Compound	Space group	Case	Method	Result
tetragonal Hf1 Pt2 Sc1 Sr1(100) surface	I4̄m2	9.1 Å thick	HSE06	density of states within about 0.2 eV of the Fermi level 0.837 states/eV per atom
FeCo4	I4/m	(101) surface, 7.6 Å film	r²SCAN	density of states within about 0.2 eV of the Fermi level 0.780 states/eV per atom; spin polarisation near the Fermi level -70.50 %; largest spin moment on one atom 3.119 μB
tetragonal Ag4 Mg5 Zn1(101) surface	P4/mmm	9.8 Å thick	r2SCAN+rVV10	density of states within about 0.2 eV of the Fermi level 0.380 states/eV per atom
Y5Te	P4/mmm	(110) surface, 8.0 Å film	HSE06	density of states within about 0.2 eV of the Fermi level 0.988 states/eV per atom
tetragonal As1 Ti2(001) surface	I4/mmm	7.0 Å thick	LDA	density of states within about 0.2 eV of the Fermi level 1.310 states/eV per atom
YNi2CuGa4	R-3m	(10-10) surface, 5.8 Å film	HSE06	density of states within about 0.2 eV of the Fermi level 0.288 states/eV per atom
monoclinic C3 N2 Ti8(110) surface	C2/m	10.2 Å thick	PBEsol	density of states within about 0.2 eV of the Fermi level 0.843 states/eV per atom
Pd4BiAs3	Imm2	(010) surface, 18.0 Å film	r²SCAN	density of states within about 0.2 eV of the Fermi level 0.493 states/eV per atom